| Compound | Space group | System | observed | Method | Remark | Result |
|---|---|---|---|---|---|---|
| TaRuO₄ | I4₁md | - | - | r²SCAN | - | cell volume per atom 11.2 A^3/atom |
| cubic indium(III) nitride | - | - | InN (P63mc): Debye temperature 660 K (calorimetric, fit over narrow temperature range, heat capacity Debye fit) | r²SCAN | - | phonon band center 333 cm⁻¹; first-moment Debye temperature 639 K; widest gap in the phonon density of states 227 cm⁻¹; vibrational zero-point energy 61.9 meV per atom; heat capacity per unit mass at constant volume and 298 K 0.301 J/g·K |
| YAgSn | P63mc | - | - | r2SCAN + SOC | The undoped crystal's own electrons and holes change the coefficient by 10 μV/K or more up to 10²⁰ per cm³ at 300 K, up to 10²⁰ at 600 K and up to 10²¹ at 900 K, and the second set's often at heavier doping and lower temperature too. Those values, of which some even have their sign reversed, hang on the overlap, and on giving electrons and holes the same relaxation time. r2SCAN can close a real gap. HSE06 gives these bands no gap | Seebeck coefficient at zero doping and T = 300 K -15 μV K⁻¹; Seebeck coefficient at zero doping and T = 600 K -26 μV K⁻¹; Seebeck coefficient at zero doping and T = 900 K -29 μV K⁻¹ |
| In₂BaTe₂S₂ | Cccm | T = 600 K | - | r2SCAN+rVV10 | - | frequency at which the normalised accumulated lattice thermal conductivity reaches 50% 30 cm⁻¹; frequency at which the normalised accumulated lattice thermal conductivity reaches 90% 100 cm⁻¹ |
| MgInBr3 | Pnma | - | - | r2SCAN and r2SCAN+rVV10 | - | static dielectric constant ε0 19.0 |
| Fe₆TiGe₆ | P6/mmm | - | - | r²SCAN | - | per-axis rms displacement of Ti atoms from equilibrium at 0 K 0.045 Å; per-axis rms displacement of Fe atoms from equilibrium at 0 K 0.038 Å; per-axis rms displacement of Ge atoms from equilibrium at 0 K 0.040 Å |
| Al₁₂CoFe | Amm2 | - | - | r²SCAN | - | per-axis rms displacement of Fe atoms from equilibrium at 298 K 0.066 Å; per-axis rms displacement of Co atoms from equilibrium at 298 K 0.070 Å; per-axis rms displacement of Al atoms from equilibrium at 298 K 0.099 Å |
| lanthanum dioxycarbonate (La₂O₂(CO₃)) | C2/c | p-type conduction | - | r2SCAN + SOC | - | absolute Seebeck coefficient S(T = 300 K) at doping level N = 1e+18 cm⁻³ 657 μV K⁻¹; absolute Seebeck coefficient S(T = 300 K) at doping level N = 1e+19 cm⁻³ 459 μV K⁻¹; absolute Seebeck coefficient S(T = 300 K) at doping level N = 1e+20 cm⁻³ 265 μV K⁻¹; absolute Seebeck coefficient S(T = 300 K) at doping level N = 1e+21 cm⁻³ 92 μV K⁻¹ |
| CrZrSi | Pnma | - | - | r²SCAN | - | per-axis rms displacement of Zr atoms from equilibrium at 0 K 0.034 Å; per-axis rms displacement of Cr atoms from equilibrium at 0 K 0.043 Å; per-axis rms displacement of Si atoms from equilibrium at 0 K 0.047 Å |
| PdZnF₆ | R3̄ | T = 300 K | - | r²SCAN | - | frequency at which the normalised accumulated lattice thermal conductivity reaches 50% 62 cm⁻¹; frequency at which the normalised accumulated lattice thermal conductivity reaches 90% 121 cm⁻¹ |
| Ba₄As₂S | I4̄2d | p-type conduction | - | r2SCAN + SOC | - | absolute Seebeck coefficient S(T = 900 K) at doping level N = 1e+18 cm⁻³ 706 μV K⁻¹; absolute Seebeck coefficient S(T = 900 K) at doping level N = 1e+19 cm⁻³ 514 μV K⁻¹; absolute Seebeck coefficient S(T = 900 K) at doping level N = 1e+20 cm⁻³ 317 μV K⁻¹; absolute Seebeck coefficient S(T = 900 K) at doping level N = 1e+21 cm⁻³ 126 μV K⁻¹ |
| FeBaTeO₆ | P312 | - | - | HSE06 | - | high-frequency relative permittivity 4.32; index of refraction 2.08; birefringence 0.432; electronic zero-frequency reflectivity R(0) 0.123; electronic polarizability 16.9 Å³ per formula unit |
| Sn₂CdBeAs₄ | I4̄ | - | - | r2SCAN+rVV10 and r2SCAN | signs depend on the cell's orientation | piezoelectric charge coefficient d14 0.1 pC/N; piezoelectric charge coefficient d15 0.4 pC/N; piezoelectric charge coefficient d31 0.8 pC/N; piezoelectric charge coefficient d36 1.2 pC/N |
| La₄O₄S₃ | Amm2 | - | - | r²SCAN | - | elastic stiffness constant C44 45.6 GPa; elastic stiffness constant C55 17.5 GPa; elastic stiffness constant C66 49.3 GPa |
| Al₃Cu₂ | P3̄m1 | T = 300 K | - | r²SCAN | - | third- to second-order force ratio F3/F2 in percent at classical thermal displacements 19; percent of heat-carrying phonon scattering due to four-phonon processes 8; wave-like tunneling share of κL in percent 3 |
| Al₃YCaO₇ | P2₁ | - | - | r²SCAN | - | frequency of the strongest IR mode 785 cm⁻¹; intensity of the strongest IR band 1311 km/mol; sum of infrared (IR) band intensities 7862 km/mol; frequency of the highest polar LO mode 940 cm⁻¹ |
| Mg₂BaLi₂Ge₂ | R3̄m | conduction-band electrons | - | r2SCAN + SOC | The undoped crystal's own electrons and holes change the coefficient by 10 μV/K or more up to 10²⁰ per cm³ at 300 K, up to 10²⁰ at 600 K and up to 10²⁰ at 900 K, and the second set's often at heavier doping and lower temperature too. Those values hang on the overlap, and on giving electrons and holes the same relaxation time. r2SCAN can close a real gap. HSE06 gives these bands no gap | absolute Seebeck coefficient S(T = 300 K) at doping level N = 1e+18 cm⁻³ -34 μV K⁻¹; absolute Seebeck coefficient S(T = 300 K) at doping level N = 1e+19 cm⁻³ -38 μV K⁻¹; absolute Seebeck coefficient S(T = 300 K) at doping level N = 1e+20 cm⁻³ -60 μV K⁻¹; absolute Seebeck coefficient S(T = 300 K) at doping level N = 1e+21 cm⁻³ -28 μV K⁻¹ |
| VBaCsS₄ | Pnma | - | - | r2SCAN+rVV10 | - | average on-site force constant of Cs 29 N/m; average on-site force constant of Ba 65 N/m; average on-site force constant of V 419 N/m; average on-site force constant of S 125 N/m |
| LaBiO4 | P21/c | - | - | r2SCAN + SOC | The undoped crystal's own electrons and holes change the coefficient by 10 μV/K or more up to 10¹⁸ per cm³ at 900 K, and the second set's often at heavier doping and lower temperature too. Those values hang on the gap, and on giving electrons and holes the same relaxation time. r2SCAN usually makes a gap too narrow. HSE06 gives these bands a gap of 2.23 eV | carrier concentration n = p in the undoped material at 900 K 6.5e+16 cm⁻³ |
| GaInZn₃O₆ | R3m | - | - | r2SCAN + SOC | - | σ/τ at zero doping and T = 900 K 0.00056 ×10¹⁸ per Ω m s |
| wurtzite beryllium telluride | - | p-type conduction | - | r2SCAN + SOC | - | absolute Seebeck coefficient S(T = 300 K) at doping level N = 1e+18 cm⁻³ 373 μV K⁻¹; absolute Seebeck coefficient S(T = 300 K) at doping level N = 1e+19 cm⁻³ 190 μV K⁻¹; absolute Seebeck coefficient S(T = 300 K) at doping level N = 1e+20 cm⁻³ 84 μV K⁻¹ |
| Pd₂As | Cmc2₁ | conduction-band electrons | - | HSE06 + SOC | - | absolute Seebeck coefficient S(T = 900 K) at doping level N = 1e+18 cm⁻³ 0 μV K⁻¹; absolute Seebeck coefficient S(T = 900 K) at doping level N = 1e+19 cm⁻³ 0 μV K⁻¹; absolute Seebeck coefficient S(T = 900 K) at doping level N = 1e+20 cm⁻³ 0 μV K⁻¹; absolute Seebeck coefficient S(T = 900 K) at doping level N = 1e+21 cm⁻³ -3 μV K⁻¹ |
| MoO(PO4) | Cc | - | - | r2SCAN+U and HSE06 | - | elastic stiffness constant C11 250 GPa; elastic stiffness constant C12 37.8 GPa; elastic stiffness constant C13 80.7 GPa; elastic stiffness constant C22 69.2 GPa; elastic stiffness constant C23 16.0 GPa; elastic stiffness constant C33 124 GPa |
| VGa₃O₇ | R3m | - | - | HSE06 | - | high-frequency relative permittivity 3.64; index of refraction 1.91; birefringence 0.008; electronic zero-frequency reflectivity R(0) 0.098; electronic polarizability 14.6 Å³ per formula unit |